Cu Σ9(221) GB + O_i (site 1) + S_Cu (tight site) / r²SCAN / segregation energy per defect -0.789 eV / GB energy -0.452 J/m2 / excess volume V_ex 1.22 Å / GB resistance-area product (RA) 1.165 fΩ m²
(10-15) GB in Ru with C occupying interstitial sites 1 and 2 and O substituting for Ru at the compressed site / r²SCAN / segregation energy per defect -1.54 eV / GB energy -0.308 J/m2 / excess volume V_ex 0.781 Å
Σ9(221) iridium grain boundary containing an interstitial silicon impurity at position 1 / r2SCAN (our DFT code, relaxing) / segregation energy per defect -0.896 eV / excess volume V_ex 0.700 Å / GB resistance-area product (RA) 0.7019 fΩ m²
a Σ7(123) grain boundary in Mo with S in hole 1 / PET-MAD (a learned potential) / segregation energy per defect -2.56 eV / GB energy -0.467 J/m2 / excess volume V_ex 0.701 Å
Ru (10-14) GB (form 2) + tight-site vacancy (3× cell) / PET-MAD (a learned potential) / segregation energy per defect -1.31 eV / GB energy 1.77 J/m2 / excess volume V_ex 0.266 Å
Σ3(112) twin boundary in molybdenum with oxygen occupying interstitial position 1 and sulfur replacing the host atoms at the large-volume site and the small-volume site in a 5-fold supercell / PET-MAD (a learned potential) / segregation energy per defect -1.08 eV / GB energy -0.254 J/m2 / excess volume V_ex 0.643 Å
Σ3(111) grain boundary in Cu with C in hole 2 and C in hole 3 and its roomy atom taken out and its tight atom taken out, in a 3-fold cell / r2SCAN (our DFT code, relaxing) / segregation energy per defect -0.798 eV / GB energy -0.814 J/m2 / excess volume V_ex 1.30 Å / GB resistance-area product (RA) 0.9416 fΩ m²
a Σ11(113) grain boundary in Cu with B in hole 1 and H in hole 2 / PET-MAD (a learned potential) / segregation energy per defect -0.373 eV / GB energy -0.785 J/m2 / excess volume V_ex 0.692 Å
Ru(20-23) GB with O_i at site 1 and O_i at site 3 / r2SCAN (VASP, on a learned potential's structure, coarse mesh) / segregation energy per defect -1.55 eV
(20-21) grain boundary in ruthenium where S occupies void 1 and O occupies void 3 / PET-MAD (a learned potential) / segregation energy per defect -0.953 eV / GB energy -0.45 J/m2 / excess volume V_ex 0.824 Å
a Σ5(210) grain boundary in Rh with S in hole 1 and F for its tight atom / PET-MAD (a learned potential) / segregation energy per defect -1.36 eV / GB energy -1.32 J/m2 / excess volume V_ex 1.69 Å
Mo Σ3(111) GB with interstitial P at site 1 and Cl substituting for Mo at the loose site / PET-MAD (a learned potential) / segregation energy per defect -1.83 eV / GB energy -1.59 J/m2 / excess volume V_ex 3.91 Å
C-decorated Ru (11-22) grain boundary (interstitial site 1 + loose substitutional site) / r²SCAN / segregation energy per defect -0.105 eV / excess volume V_ex 0.781 Å / GB resistance-area product (RA) 0.6843 fΩ m²
(10-14) GB in Ru with C occupying interstitial sites 1 and 3 and S substituting for Ru at the compressed site / PET-MAD (a learned potential) / segregation energy per defect -1.15 eV / GB energy -0.435 J/m2 / excess volume V_ex 0.761 Å
Σ13(320) grain boundary in Mo with C in hole 1 and O in hole 2 and C for its tight atom / PET-MAD (a learned potential) / segregation energy per defect -1.96 eV / GB energy -0.943 J/m2 / excess volume V_ex 0.565 Å
Σ3(112) Cu bicrystal with S inserted at grain-boundary interstitial site 1 (3× supercell) / PET-MAD (a learned potential) / segregation energy per defect 0.00773 eV / GB energy 0.655 J/m2 / excess volume V_ex 0.552 Å
S-doped Ir Σ7(123) GB (interstitial positions 1 and 2 occupied) / PET-MAD (a learned potential, grain ang: 15, relaxed ang: 10) / segregation energy per defect -1.37 eV / excess volume V_ex 1.36 Å
Ru (11-23) GB + F interstitial (site #1) / PET-MAD (a learned potential) / segregation energy per defect -1.88 eV / GB energy 0.533 J/m2 / excess volume V_ex 0.507 Å
(10-13) GB in Ru with two substitutional S solutes, one at the site of large Voronoi volume and one at the site of small Voronoi volume / PET-MAD (a learned potential) / segregation energy per defect -0.698 eV / GB energy -0.38 J/m2 / excess volume V_ex 1.09 Å
Σ5(210) Ir grain boundary with B at interstitial site 1 and Cl at the loose substitutional site / PET-MAD (a learned potential) / segregation energy per defect -1.20 eV / excess volume V_ex 1.57 Å
Ir Σ5(210) GB (×2 cell) + B_i (site 1) + C_i (site 2) / PET-MAD (a learned potential) / segregation energy per defect -0.951 eV / GB energy 0.462 J/m2 / excess volume V_ex 0.594 Å
a Σ19(331) grain boundary in Cu with Si for its tight atom / PET-MAD (a learned potential) / segregation energy per defect 0.256 eV / GB energy 1.21 J/m2 / excess volume V_ex 1.13 Å
Mo Σ3(112) grain boundary with C substituted at the loose site / PET-MAD (a learned potential) / segregation energy per defect -1.34 eV / excess volume V_ex 0.452 Å
Σ5(210) grain boundary in Cu with its roomy atom taken out and its tight atom taken out, in a 3-fold cell / PET-MAD (a learned potential) / segregation energy per defect -0.977 eV / GB energy 1.13 J/m2 / excess volume V_ex 0.298 Å